Calculated properties

Mg in place of one Ta atom 0.8 Å below the Si-terminated TaSi2(10-12) surface / rev-vdW-DF2 (remark: this method missed its lab check on pure metals) / substitutional energy of Mg at the Ta site (μ_Mg and μ_Ta from the pure solids) 0.90 eV / ΔE_seg (this site minus the equivalent site at 4.2 Å depth) -1.86 eV
gas-phase reaction SiH3(OEt) → SiH4 + MeCHO / PBE0-D3(BJ) (remark: not checked against measurements) / ΔH‡ (298 K), one step 278.4 kJ/mol / STS − S_reactants at 298 K and 1 bar, single step -5 J/(mol K)
the gas-phase reaction NH2CH2CH2NH2 → CH2CHNH2 + NH3 / RPBE//PBE0-D3(BJ) (remark: the same calculation in ωB97M-V missed its lab check on main-group barriers) / enthalpy of activation at 298 K for a single step 263.6 kJ/mol
CH₂CH* → CH₂* + CH* on Si-terminated PtSi(011) (b < a < c) / RPBE//rev-vdW-DF2 (remark: not checked against measurements; the surface itself rearranges) / reaction energy with each species adsorbed separately 1.60 eV
isolated system of one neutral selenium atom and one neutral ruthenium atom, lowest electronic state found, head-on collision, by centre-of-mass energy / scalar-relativistic r2SCAN (remark: not checked against measurements) / r_min(E = 1000 eV) 0.632 Å / r_min(E = 3000 eV) 0.4571 Å
cyclo[C(C)CHCHCHCH]* + O* → cyclo[C(C)CCHCHCH]* + OH* on Ir(111) / RPBE//rev-vdW-DF2 (remark: not checked against measurements) / reaction energy with each species adsorbed separately 0.37 eV
alpha-Al₂O₃, Ge–Si complex (Ge_Al–Si_Al), charge -2 / r2SCAN / average Bader charge of 3 O atoms 1.8 Å from the defect center -1.67 e / average Bader charge of 3 O atoms 2.5 Å from the defect center -1.60 e / q_Bader(Al) for one atom 3.2 Å from the defect center 2.52 e / average Bader charge of 3 O atoms 3.4 Å from the defect center -1.64 e / average Bader charge of 3 O atoms 4.1 Å from the defect center -1.69 e / q_Bader(Al) for one atom 4.4 Å from the defect center 2.51 e
AlNi (Pm3̄m, #221), Ni_Al-V_Al pair / RPBE (remark: the same calculation in r2SCAN missed its lab check on diffusion in compounds; its lowest form is Ni vacancy plus 2 × Ni on Al's site) / effective defect formation energy in the stoichiometric compound at 300 °C 1.61 eV
reaction AlCpI* → Al(Cp)* + I* on Al/Co-terminated CoAl(110) / harmonic transition-state theory on rev-vdW-DF2 (remark: this method missed its lab check on barriers; close to its periodic image, so may depend on the cell's size; an earlier saddle may be higher) / log10 of the forward rate constant in s⁻¹ at 200 °C 8.7 / log10 of the forward rate constant in s⁻¹ at 300 °C 9.3 / log10 of the forward rate constant in s⁻¹ at 400 °C 9.7 / log10 of the reverse rate constant in s⁻¹ at 300 °C, per site at unit coverages 5.3
anatase TiO₂:Ga,Sb (1 Ga and 1 Sb at Ti sites, 8-formula-unit cell), lowest arrangement found, stress-free, space group P-42m / r2SCAN+rVV10 (remark: not checked against measurements) / smallest unit-cell parameter 3.779 Å / median cell edge length 3.779 Å / largest lattice constant 9.696 Å / V per formula unit 34.61 Å3 / greatest distance of any atom from its ideal site 0.07 Å
the aqueous cleavage of the Si-O bond of Si(OSiH3)F2-OSiH3 (a cluster model of SiO2) by OH⁻ with N(CH3)4⁺, 3 further explicit waters, etchant at 1 mol/L, its parts already together, associative path / ωB97M-V/C-PCM//B3LYP-D4 (remark: this method missed its lab check) / activation free energy at 25 °C (largest rise from the reactants or any earlier minimum) 62.2 kJ/mol / log10 of the reaction rate per bond in 1/s from the Eyring equation at 25 °C with the preassociated etchant complex at 1 M 1.9
amorphous InGaZnO4 of low density (5.53 g/cm³), O atom (bonded to 1 In, 1 Ga and 1 Zn at 1.81 to 2.15 Å), defect-free, quenched sample 7 / HSE06 on r2SCAN geometries (remark: such values missed their lab check; a learned potential made the glass; the sign means little, as η is near 1) / C_Q(¹⁷O) -4.79 MHz
amorphous In-Ga-Zn oxide (In:Ga:Zn = 1:1:2), Ga atom (neighbours O at 1.82, 1.83 and 1.84 Å; nearest metal Zn at 2.82 Å; 1.81 Å from the defect) with the most spin in its sphere at an O vacancy holding one H (charge 0; as H on metal; the missing O was bonded to 1 Ga and 3 Zn; nearest metals Zn at 1.8 Å, Ga at 1.8 Å, Zn at 2.9 Å, Zn at 3.4 Å and Zn at 3.4 Å) / r2SCAN (remark: a learned potential made the glass; this form is never the stable one in HSE06) / s-projected atomic spin population (PAW sphere) 0.049 electrons / np↑ − np↓ within the atomic PAW sphere 0.080 electrons / on-site d spin population (PAW sphere) 0.015 electrons
B substituting for one Ni atom 1.7 Å beneath the (100) surface of ferromagnetic Ni / rev-vdW-DF2 / z(B) − z(top atoms of clean surface) -1.83 Å / displacement Δr of B from its nominal lattice site 0.54 Å / distance between B and the closest Ni atom 2.06 Å / partial charge on B from Bader analysis -0.01 e / change in the slab's magnetic moment -2.7 μB / largest shift in a host atom's position 0.58 Å
reaction NH* + O* → OH* + N* on Si-terminated CoSi2(111) precovered with 5.4 SiCl per nm², 1.12 nm² cell / harmonic transition-state theory on r2SCAN+rVV10//rev-vdW-DF2 (remark: the same calculation in rev-vdW-DF2 missed its lab check on clean surfaces' barriers; a lower minimum lies just before the saddle; only an estimate, as no saddle converged) / log10 of the forward rate coefficient in s⁻¹ per surface site at 200 °C, for unit coverages of the reactants 5.7 / log10 of the forward rate coefficient in s⁻¹ per surface site at 300 °C, for unit coverages of the reactants 7.3 / log10 of the forward rate coefficient in s⁻¹ per surface site at 400 °C, for unit coverages of the reactants 8.4
cleavage of the Si–N bond of the silicon nitride cluster model Si(NHSiH₃)₂F-NHSiH₃ by HF in aqueous solution, 3 further explicit waters, etchant at 1 mol/L, associative path / LC-ωPBE-D3(BJ)/SMD//B3LYP-D4 (remark: this method missed its lab check; ωB97M-V's Si-N barriers are far below those from measured etch rates) / activation free energy at 25 °C (largest rise from the reactants or any earlier minimum) 52.4 kJ/mol / log10 of the Eyring rate constant per bond (s⁻¹) at 25 °C and 1 M etchant 3.6
wurtzite Al0.67Sc0.33N with La on 8.33% of the cation sites, (0001) film at -2% biaxial strain, one quasi-random Al28Sc16La4N48 cell, uniform polarization reversal through the layered hexagonal structure / PBEsol (remark: not checked against measurements) / polarization switching barrier 375.5 meV per formula unit / ΔE between final and initial polarization states, E_final − E_initial, with dopants kept on their original sites 11.4 meV per formula unit / Psp (half the switching charge along c) 115.0 μC cm⁻²
single Sb atom on free-standing monolayer 1H-MoTe₂ with one Te of the top layer substituted by O / RPBE on r2SCAN+rVV10 geometries (remark: the same calculation in r2SCAN+rVV10 missed its lab check) / binding energy at the global-minimum site with respect to the free atom, positive if bound -0.06 eV / ETS − E_free atom for penetration through the sheet 2.61 eV / energy at the most stable site relative to an adatom on the pristine sheet 0.04 eV / energy of the penetration transition state referenced to the adatom on the pristine sheet 2.60 eV
H-covered Si(001)-2×1, strained by +3.0% in its plane, reaction H(g) + H* → H2(g) (abstraction by a radical) at a surface Si atom, 2.51 nm² cell / r2SCAN+rVV10 (remark: not checked against measurements) / net reaction energy including product desorption, from separated reactants to separated products -1.19 eV / reaction energy to the adsorbed product state, referenced to the separated reactants, before desorption -1.21 eV / desorption energy of the gas-phase product 0.02 eV
the product complex of the gas-phase reaction MoOF4 + Si(CH3)(OSiH3)3 → MoO(CH3)F3 + SiF(OSiH3)3, singlet; second reactant: a molecular model of a methyl; surface modeled: a low-k organosilicate / ωB97M-V//ωB97X-D3(BJ) (remark: not checked against measurements) / H_rel (298 K, separated reactants as zero) -68.3 kJ/mol
gaseous CHClBr2⁺, doublet, rearranged, cation of: dibromochloromethane / ωB97X-D3(BJ) / C Hirshfeld charge 0.02 e / H Hirshfeld charge 0.11 e / Cl Hirshfeld charge 0.13 e / Hirshfeld charge on each Br atom 0.37 e / Hirshfeld Nα − Nβ for the C atom 0.02 / Hirshfeld Nα − Nβ for the H atom 0.00
bare C54-TiSi2(001), surface Ti atom (bonded to 8 Si, and to F of the adsorbate; level with the adsorbate-free surface's top heavy atom) beside intact adsorbed CHF3, coverage 0.64 per nm² / r2SCAN on r2SCAN+rVV10 geometries (remark: the thin slab distorts; the surface is metastable, as it has a lower form) / atoms-in-molecules (AIM) charge on Ti in the ground state 1.28 e / Bader atomic charge q(Ti) in the core-hole final state, hole charge counted 0.88 e
gas-phase dissociation AlMe2(dmae) → AlMe2 + dmae, dmae: 2-dimethylaminoethoxo / ωB97M-V//ωB97X-D3(BJ) (remark: not checked against measurements) / bond dissociation energy D_0 5.95 eV
bixbyite In2O3 (Ia-3), La on In's site, on the 24d site with 6 O neighbours at a mean 2.19 Å / HSE06 (remark: the carriers may be the host's own; a charge may not be stable) / max. stable charge state q 2 e